First-principles data

[ωB97M-V/SMD//B3LYP-D4] aqueous Si–N hydrolysis (cluster: Si(CH3)(NH2)2-NHSiH3, model for: SiCN, reagent: H2O, assisting species: H3PO4), microsolvated by 3 extra waters, 1 mol/L etchant, associative route (remark: this method missed its lab check): IM3 adduct electronic energy (vs. free reactants) = -109.8 kJ mol⁻¹, ΔE_elec of TS4 (Si–N cleavage) vs. separated reactants = -85.3 kJ mol⁻¹, E_el(product complex) − E_el(separated reactants) = -158.8 kJ mol⁻¹
[ωB97M-V/SMD//B3LYP-D4] aqueous cleavage of the Si-O bond of SiF2-O in the ring SiF2O(SiH2O)4 (a cluster model of SiO2) by HF2⁻, microsolvated by 3 extra waters, 1 mol/L etchant, associative route (remark: this method missed its lab check): IM3 adduct electronic energy (vs. free reactants) = -102.3 kJ mol⁻¹, ΔE_elec of TS4 (Si–O cleavage) vs. separated reactants = -81.4 kJ mol⁻¹, E_el(product complex) − E_el(separated reactants) = -93.1 kJ mol⁻¹
[ωB97M-V/SMD//B3LYP-D4] the aqueous cleavage of the In-O bond of In(OH)2(H2O)-OZn(OH)(H2O)2 (a cluster model of an oxide of In, Ga, Zn or Sn, such as IGZO or ITO) by HF2⁻, 3 further explicit waters, etchant at 1 mol/L, a path on which the metal first binds the new group (remark: this method missed its lab check; includes the metal's uptake of water; the metal may hold too few waters; forms with a further bridge, which can be much lower, were left out): electronic energy of the third intermediate relative to the separated reactants (with the bond whole and a new group other than water on the metal) = -97.5 kJ/mol, ΔE_elec of TS4 (In–O cleavage) vs. separated reactants = -85.7 kJ mol⁻¹, E_el(product complex) − E_el(separated reactants) = -104.3 kJ mol⁻¹
[ωB97M-V/SMD//B3LYP-D4] Si-N bond breaking by 2 HF (aqueous, Si3N4 cluster model Si(NH2)2(OH)-NHSiH3), 3 extra explicit H2O, [preassociated etchant] = 1 M, associative mechanism (remark: this method missed its lab check): IM3 adduct electronic energy (vs. free reactants) = -195.0 kJ mol⁻¹, electronic energy of TS4 (H transfer) relative to the separated reactants = -148.6 kJ mol⁻¹, electronic energy of the adduct formed as the fourth intermediate, taking the reactants at infinite separation as zero = -153.5 kJ mol⁻¹, electronic energy of the fifth transition state relative to the separated reactants (H transfer) = -140.2 kJ/mol, electronic energy change from the separated reactants to the fifth intermediate (an adduct) = -154.4 kJ mol⁻¹, electronic energy of the sixth transition state relative to the separated reactants (Si-N breaks) = -137.2 kJ/mol
[ωB97M-V/SMD//B3LYP-D4] the aqueous cleavage of the Si-N bond of SiF3-NHSi(OH)3 (a cluster model of silicon nitride) by HF with H3O⁺, 3 further explicit waters, etchant at 1 mol/L, its parts already together, associative path (remark: this method missed its lab check): IM3 adduct electronic energy (vs. free reactants) = -128.9 kJ mol⁻¹, electronic energy of the fourth transition state relative to the separated reactants (Si-N breaks and H transfer) = -73.0 kJ/mol, E_el(product complex) − E_el(separated reactants) = -136.5 kJ mol⁻¹
[ωB97M-V/SMD//B3LYP-D4] oxidation of the Ge–Si bond in the SiGe cluster model Ge(OH)3-SiH3 by H2O2 in aqueous solution, 3 additional explicit water molecules, 1 M etchant, stepwise oxidation (remark: this method missed its lab check): electronic energy of the third intermediate relative to the separated reactants (with the bond broken and nothing in its place) = -56.4 kJ/mol, electronic energy of the fourth transition state relative to the separated reactants (Si-O breaks and H transfer) = -49.6 kJ/mol, electronic energy of the fourth intermediate relative to the separated reactants (with the bond broken and nothing in its place) = -87.2 kJ/mol, electronic energy of the fifth transition state relative to the separated reactants (Ge-O forms, O-O breaks and H transfer) = 23.4 kJ/mol, E_el(product complex) − E_el(separated reactants) = -490.9 kJ mol⁻¹
[ωB97M-V/SMD//B3LYP-D4] aqueous cleavage of the Si-N bond of Si(NH2)2(OH)-NHSiH3 (a cluster model of silicon nitride) by water (helped by acetic acid), microsolvated by 3 extra waters, 1 mol/L etchant, associative route (remark: this method missed its lab check): IM3 adduct electronic energy (vs. free reactants) = -118.8 kJ mol⁻¹, electronic energy of the fourth transition state relative to the separated reactants (Si-O forms) = -87.1 kJ/mol, electronic energy of the adduct formed as the fourth intermediate, taking the reactants at infinite separation as zero = -95.4 kJ mol⁻¹, electronic energy of the fifth transition state relative to the separated reactants (H transfer) = -91.3 kJ/mol, electronic energy change from the separated reactants to the fifth intermediate (an adduct) = -96.3 kJ mol⁻¹, electronic energy of the sixth transition state relative to the separated reactants (2 H transfers) = -69.0 kJ/mol
[ωB97M-V/SMD//B3LYP-D4] aqueous wet-etch step in which two HF together break the Zr-O bond of the ZrO2 model Zr(OH)3-OZr(OH)3, 1 M pre-complexed etchant, +3 explicit H2O, new metal-ligand bond forms first (remark: this method missed its lab check; includes the metal's uptake of water; the metal may hold too few waters; forms with a further bridge, which can be much lower, were left out): electronic energy of the third intermediate relative to the separated reactants (with the bond whole and a new group other than water on the metal) = -223.6 kJ/mol, ΔE_elec of TS4 (Zr–O cleavage) vs. separated reactants = -213.7 kJ mol⁻¹, E_el(product complex) − E_el(separated reactants) = -220.4 kJ mol⁻¹
[ωB97M-V/SMD//B3LYP-D4] the aqueous cleavage of the Si-N bond of SiF3-NHSiH3 (a cluster model of silicon nitride) by water (helped by NH4⁺), 3 further explicit waters, etchant at 1 mol/L, associative path (remark: this method missed its lab check): IM3 adduct electronic energy (vs. free reactants) = -83.7 kJ mol⁻¹, E_el(product complex) − E_el(separated reactants) = -114.6 kJ mol⁻¹
[ωB97M-V/SMD//B3LYP-D4] F⁻-assisted aqueous reaction SiF3-NHSiH3 + H2O (Si–N cleavage, silicon nitride cluster model), microsolvated by 3 extra waters, 1 mol/L etchant, associative route (remark: this method missed its lab check): IM3 adduct electronic energy (vs. free reactants) = -134.4 kJ mol⁻¹, ΔE_elec of TS4 (Si–F cleavage) vs. separated reactants = -58.9 kJ mol⁻¹, electronic energy of the adduct formed as the fourth intermediate, taking the reactants at infinite separation as zero = -85.5 kJ mol⁻¹, electronic energy of the fifth transition state relative to the separated reactants (Si-O forms) = -72.1 kJ/mol, electronic energy change from the separated reactants to the fifth intermediate (an adduct) = -96.2 kJ mol⁻¹, electronic energy of the sixth transition state relative to the separated reactants (Si-N breaks and H transfer) = -75.2 kJ/mol
[ωB97M-V/SMD//B3LYP-D4] Si–O bond cleavage in SiF3-OSi(NH2)3 (silicon oxynitride cluster model) by H2O in aqueous solution, associative mechanism, in pure water, 3 extra water molecules treated explicitly (remark: this method missed its lab check): IM3 adduct electronic energy (vs. free reactants) = -37.1 kJ mol⁻¹, ΔE_elec of TS4 (Si–O cleavage) vs. separated reactants = -27.7 kJ mol⁻¹, E_el(product complex) − E_el(separated reactants) = -93.5 kJ mol⁻¹
[ωB97M-V/SMD//B3LYP-D4] aqueous Si–N cleavage of the SiF3-N(SiH3)2 cluster model of SiN_x with water as the reactant and HF as the promoter, microsolvated by 3 extra waters, 1 mol/L etchant, associative route (remark: this method missed its lab check; a structure keeps a stray imaginary mode): IM3 adduct electronic energy (vs. free reactants) = -109.1 kJ mol⁻¹
[ωB97M-V/SMD//B3LYP-D4] Si–O bond cleavage in Si(NH2)3-OSiH3 (silicon oxynitride cluster model) by H2O in aqueous solution, associative mechanism, in pure water, 3 extra water molecules treated explicitly (remark: this method missed its lab check): IM3 adduct electronic energy (vs. free reactants) = -64.1 kJ mol⁻¹, electronic energy of the fourth transition state relative to the separated reactants (Si-O forms) = -15.7 kJ/mol, electronic energy of the adduct formed as the fourth intermediate, taking the reactants at infinite separation as zero = -89.4 kJ mol⁻¹, electronic energy ΔE of transition state 5 (Si–O scission) with respect to the free reactants = -33.9 kJ mol⁻¹, E_el(product complex) − E_el(separated reactants) = -87.7 kJ mol⁻¹
[ωB97M-V/SMD//B3LYP-D4] cleavage of the Ge–Si bond by aqueous HF2⁻ in the Ge(SiH3)F2-SiH3 cluster model of SiGe, microsolvated by 3 extra waters, 1 mol/L etchant, associative route (remark: this method missed its lab check): IM3 adduct electronic energy (vs. free reactants) = -1.8 kJ mol⁻¹, ΔE_elec of TS4 (Ge–Si cleavage) vs. separated reactants = 73.4 kJ mol⁻¹, electronic energy of the fourth intermediate relative to the separated reactants (with the bond broken and a new group on the center) = 66.2 kJ/mol, electronic energy of the fifth transition state relative to the separated reactants (2 H transfers) = 68.5 kJ/mol, E_el(product complex) − E_el(separated reactants) = -90.3 kJ mol⁻¹
[ωB97M-V/SMD//B3LYP-D4] aqueous Si–N cleavage of the Si(NHSiH3)2(NH2)-NH2 cluster model of SiN_x with water as the reactant and H3PO4 as the promoter, microsolvated by 3 extra waters, 1 mol/L etchant, associative route (remark: this method missed its lab check): IM3 adduct electronic energy (vs. free reactants) = -116.5 kJ mol⁻¹, electronic energy of TS4 (H transfer) relative to the separated reactants = -96.5 kJ mol⁻¹, electronic energy of the adduct formed as the fourth intermediate, taking the reactants at infinite separation as zero = -122.8 kJ mol⁻¹, electronic energy ΔE of transition state 5 (Si–O scission) with respect to the free reactants = -88.2 kJ mol⁻¹, electronic energy change from the separated reactants to the fifth intermediate (an adduct) = -128.8 kJ mol⁻¹, electronic energy of the sixth transition state relative to the separated reactants (Si-N breaks) = -104.2 kJ/mol
[ωB97M-V/SMD//B3LYP-D4] the aqueous cleavage of the Si-O bond of Si(NH2)3-OSiH3 (a cluster model of silicon oxynitride) by HF with H3O⁺, 3 further explicit waters, etchant at 1 mol/L, its parts already together, associative path (remark: this method missed its lab check): IM3 adduct electronic energy (vs. free reactants) = -192.2 kJ mol⁻¹, electronic energy of TS4 (H transfer) relative to the separated reactants = -177.1 kJ mol⁻¹, electronic energy of the adduct formed as the fourth intermediate, taking the reactants at infinite separation as zero = -177.0 kJ mol⁻¹, electronic energy of the fifth transition state relative to the separated reactants (H transfer) = -157.1 kJ/mol, electronic energy change from the separated reactants to the fifth intermediate (an adduct) = -167.8 kJ mol⁻¹, electronic energy of the sixth transition state relative to the separated reactants (Si-O breaks) = -152.9 kJ/mol
[ωB97M-V/SMD//B3LYP-D4] acid hydrolysis of the Si–N bond in the silicon nitride cluster model Si(NH2)3-N(SiH3)2 by H3O⁺ in aqueous solution, microsolvated by 3 extra waters, 1 mol/L etchant, associative route (remark: this method missed its lab check): IM3 adduct electronic energy (vs. free reactants) = -191.4 kJ mol⁻¹, electronic energy of TS4 (H transfer) relative to the separated reactants = -117.8 kJ mol⁻¹, electronic energy of the adduct formed as the fourth intermediate, taking the reactants at infinite separation as zero = -118.8 kJ mol⁻¹, electronic energy of the fifth transition state relative to the separated reactants (H transfer) = -108.3 kJ/mol, electronic energy change from the separated reactants to the fifth intermediate (an adduct) = -128.8 kJ mol⁻¹, electronic energy of the sixth transition state relative to the separated reactants (Si-N breaks) = -119.9 kJ/mol
[ωB97M-V/SMD//B3LYP-D4] cleavage of the Ta–O bond by aqueous HF2⁻ in the TaO(OH)2-OTaO(OH)2 cluster model of Ta2O5, 3 additional explicit H₂O, etchant at 1 mol L⁻¹, path starting with binding of the new group at the metal center (remark: this method missed its lab check; includes the metal's uptake of water; the metal may hold too few waters; forms with a further bridge, which can be much lower, were left out): electronic energy of the third intermediate relative to the separated reactants (with the bond whole and a new group other than water on the metal) = -218.2 kJ/mol, E_el(product complex) − E_el(separated reactants) = -185.2 kJ mol⁻¹
[ωB97M-V/SMD//B3LYP-D4] aqueous cleavage of the Si-Ge bond of Si(OSiH3)2(GeH3)-GeH3 (a cluster model of SiGe under its native oxide) by F⁻, microsolvated by 3 extra waters, 1 mol/L etchant, associative route (remark: this method missed its lab check): electronic energy of the third intermediate relative to the separated reactants (with the bond broken and a new group on the center) = -46.2 kJ/mol, electronic energy of TS4 (H transfer) relative to the separated reactants = -35.1 kJ mol⁻¹, E_el(product complex) − E_el(separated reactants) = -147.4 kJ mol⁻¹